Computed values

Ru$_2$Mo in C2/m, monoclinic by r²SCAN → density of states within about 0.2 eV of the Fermi energy 0.789 states/eV per atom
In2GeTe6 in C2/c by HSE → calculated minimum direct band gap 1.212 eV, orientationally averaged effective hole mass (harmonic average) 0.827 m0
W$_3$TaS$_2$Se$_6$ in Pmm2, orthorhombic by HSE12 → density of states within about 0.4 eV of the Fermi energy 0.223 states/eV per atom
AgPdSr$_2$ in P2$_1$/m, monoclinic by PET-OMat-S (machine-learned potential) → lowest zone-center optical phonon frequency (negative if imaginary) 50.09 cm-1
Zr4TiN5 in I4/m, (110) surface, 15.1 Å film by HSE03 → E$_{vac}$ − E$_F$ 2.18 eV
ScYN$_2$ in I4$_1$/amd, tetragonal by HSE → average volume per atom 13.0 Å3/atom
Ru$_2$LaSrSi$_2$ in P4mm, tetragonal, neutral ruthenium-on-lanthanum antisite, 24-atom host supercell by GGA-PBEsol → density of states within about 0.4 eV of the Fermi energy 0.720 states/eV per atom
K$_4$H$_2$ClBr in P2/m, monoclinic by r²SCAN → length of lattice vector a 7.460 Å, cell parameter along the b axis 4.306 Å, unit-cell parameter c 7.513 Å
Ga$_2$InB$_2$As$_5$ in R3m, rhombohedral, silicon dopant on a boron site (site 2 of 2), 1 out of 8 by r2SCAN+D4 → calculated occupied-unoccupied gap 0.000 eV
K3InP2 in Ibam, Ga substituting for In, 25% Ga by BEEF-vdW → calculated maximum gap around the Fermi energy 0.780 eV, calculated occupied-unoccupied gap 0.780 eV
Co3Cu4 in R3m by MACE-MPA-0 (machine-learned potential) (remark: without LO-TO splitting) → maximum zone-center phonon frequency (no LO-TO splitting) 242 cm-1
Pd$_6$MoMg in P4/mmm, tetragonal, neutral magnesium vacancy defect, 32-atom host supercell by r2SCAN+SOC → density of states within about 0.4 eV of the Fermi energy 0.645 states/eV per atom
Nb$_2$WTi$_2$C$_5$ in R3m, rhombohedral by vdW-DF3-opt1 → density of states within about 0.4 eV of the Fermi energy 0.333 states/eV per atom
SnSi$_6$ in C2/m, monoclinic by GGA-PBEsol → length of lattice vector a 6.834 Å, cell parameter along the b axis 3.945 Å, unit-cell parameter c 22.79 Å
Pt2Si in P31m, Ca substituting for Pt (4-fold site), 1 in 18 by r²SCAN → density of states within about 0.4 eV of the Fermi energy 0.289 states/eV per atom
ZnAs$_2$F$_{12}$ in P$\bar{1}$, triclinic, free-standing 2D crystal, 1-layer slab by rVV10 → cleavage energy 0.23 J/m^2